First-principles data

* MgY4Se7 [Cm], +2% uniaxial strain along [010]: DD-RSH-CAM calculated smallest direct gap 2.254 eV
* Br2 O2 Pb2 Zn1 [C2/m, #12]: HSE06 calculated smallest direct gap 3.375 eV
* Hf1 S4 Sn1 [P-3m1, #164]: HSE06+D3(BJ) calculated smallest direct gap 2.567 eV
* Lu1 Na1 Te2 [R-3m, #166], on the lattice of NaLaTe2: HSE06 calculated smallest direct gap 2.869 eV